Formula; Case; Functional; Remark; k∥-conserving fraction of electron reflection; Interband reflection fraction for electrons
fcc Ir(100) slab with one Cl adsorbate atom per surface supercell; surface cell area 118 Å²; r2SCAN; not checked against measurements; 0.84; 0.21
CsCl-type OsAl(110) with 7.9 O atoms/nm², randomly deposited and annealed; sample-averaged (N = 2), 102 Å² surface area per cell; r2SCAN; "not checked against measurements; the bare face reconstructs in this cell"; 0.61; 0.37
N/NiSi(001) (MnP type, Si termination, 1 adatom/cell); (Ni) subsurface layer 0.59 Å below the top layer as cut, in-plane cell area 103 Å²; r2SCAN; "not checked against measurements; the bare face reconstructs in this cell"; 0.48; 0.38
fluorite AuAl2(110) with 16.3 O atoms per nm², deposited at random and annealed; sample-averaged (N = 2), 153 Å² surface area per cell; r2SCAN; "not checked against measurements; the bare face reconstructs in this cell"; 0.29; 0.50
C54 TiSi2(001) with 8.3 F atoms per nm², deposited at random and annealed; mean of 2 samples, 157 Å² surface cell, with a the shortest axis and c the longest; r2SCAN; "not checked against measurements; the bare face reconstructs in this cell"; 0.54; 0.43
bcc W(100) with one adsorbed Al atom per cell; 161 Å² surface cell; r2SCAN; "not checked against measurements; the bare face reconstructs in this cell"; 0.75; 0.36
Pmmn Cu3Al(100) with a flat, clean surface; 92 Å² surface cell, with the a axis shorter than b; r2SCAN; not checked against measurements; 1; 0.13
hcp Ru(0001) roughened by 0.5 monolayer of its own atoms on random lattice sites and then with 7.9 O atoms per nm², deposited at random and annealed; sample-averaged (N = 2), 101 Å² surface area per cell; r2SCAN; not checked against measurements; 0.17; 0.63
CsCl-type NiAl(110) with one adsorbed Si atom per cell; 93 Å² surface cell; r2SCAN; not checked against measurements; 0.57; 0.08
Al-terminated CsCl-type NiAl(100) under a thin melt-quenched Si3N4 layer; layer loading 48 atoms per square nanometre, mean of 2 model structures, 131 Å² cell in plane; r2SCAN; "not checked against measurements; a learned potential made the layer"; 0.33; 0.17
fcc Al(111) under a graphene monolayer; surface cell area 111 Å²; r2SCAN; not checked against measurements; 1; 0.03
D513 Cu2Al3(11-20) under a thin melt-quenched TiN layer; layer of 44 atoms per nm², mean of 2 samples, 142 Å² surface cell; r2SCAN; "not checked against measurements; a learned potential made the layer; so thin a layer can crystallize, which makes the result depend on the cell; a wider cell would probably scatter more"; 0.43; 0.31
D513 Ni2Al3(11-20) with one adsorbed C atom per cell; surface cell area 135 Å²; r2SCAN; not checked against measurements; 0.64; 0.34
fcc Rh(100) slab with one Ru adsorbate atom per surface supercell; surface cell area 116 Å²; r2SCAN; "not checked against measurements; a lower electronic state was found but not used"; 0.62; 0.36
D513 Cu2Al3(11-20) roughened by a half-monolayer strip of its own atoms between two straight steps; steps about 14.2 Å apart, 142 Å² surface cell; r2SCAN; not checked against measurements; 0.56; 0.18
Ta/CoSi₂(111), Si-terminated, CaF2-type substrate, one adsorbed Ta atom per cell; (Co) subsurface layer 0.77 Å below the top layer as cut, in-plane cell area 147 Å²; r2SCAN; not checked against measurements; 0.60; 0.45
fcc Al(111) under a monolayer of hexagonal BN; surface cell area 111 Å²; r2SCAN; not checked against measurements; 1; 0.03
D022 Al3Hf(112) with one adsorbed H atom per cell; surface cell area 116 Å²; r2SCAN; not checked against measurements; 0.74; 0.29
fluorine adsorption system on bcc molybdenum (100) with one adsorbed atom per cell; surface cell area 159 Å²; r2SCAN; "not checked against measurements; the bare face reconstructs in this cell"; 0.78; 0.39
CsCl-type IrAl(110) roughened by a half-monolayer strip of its own atoms between two straight steps; steps about 12.7 Å apart, 76 Å² surface cell; r2SCAN; not checked against measurements; 0.76; 0.07
Si-terminated fluorite-structure NiSi₂(111) with 8.0 × 10¹⁴ O atoms/cm², randomly deposited and then annealed; configurational average over 2 samples, terminating layer 0.78 Å above the subsurface (Ni) layer as cut, surface cell of 151 Å²; r2SCAN; not checked against measurements; 0.54; 0.37
(110) surface of CsCl-type NiAl covered by a thin melt-quenched tantalum film; layer loading 26 atoms per square nanometre, mean of 2 model structures, 93 Å² cell in plane; r2SCAN; "not checked against measurements; a learned potential made the layer; so thin a layer can crystallize, which makes the result depend on the cell"; 0.67; 0.08
CsCl-type RhAl(110) with one surface Al vacancy per cell; 100 Å² surface cell; r2SCAN; "not checked against measurements; a wider cell would probably scatter more"; 0.85; 0.11
fcc Cu(110) slab with one Al adsorbate atom per surface supercell; surface cell area 108 Å²; r2SCAN; not checked against measurements; 0.62; 0.00
Al-terminated θ-CuAl2(100) roughened by 0.5 monolayer of its own atoms on random lattice sites; mean of 2 samples, cut with its top layer 1.09 Å above the next (Al) layer, 115 Å² surface cell; r2SCAN; "not checked against measurements; the bare face reconstructs in this cell"; 0.43; 0.48
fcc Cu(111) under a graphene monolayer; surface cell area 89 Å²; r2SCAN; "not checked against measurements; the layer has no moiré or disorder to scatter from"; 1; 0.00
fcc Cu(100) under a thin melt-quenched Cu2O layer; layer of 38 atoms per nm², mean of 2 samples, 102 Å² surface cell; r2SCAN; "not checked against measurements; a learned potential made the layer"; 0.15; 0.00
D022 Al3Ti(112) with one adsorbed N atom per cell; surface cell area 110 Å²; r2SCAN; not checked against measurements; 0.58; 0.31
atomically rough CsCl-structured RuAl(110) (self-adatom coverage 0.25 ML, random lattice sites); sample-averaged (N = 2), 101 Å² surface area per cell; r2SCAN; not checked against measurements; 0.45; 0.40
L12 Al3Lu(111) with one adsorbed O atom per cell; 120 Å² surface cell; r2SCAN; not checked against measurements; 0.71; 0.31
F/RhSi(010), MnP-type substrate, one adsorbed F atom per cell; surface cell area 142 Å²; r2SCAN; not checked against measurements; 0.95; 0.31
fcc Al(111) covered by a random lattice gas of Al adatoms at 0.5 monolayer coverage; sample-averaged (N = 2), 111 Å² surface area per cell; r2SCAN; not checked against measurements; 0.33; 0.11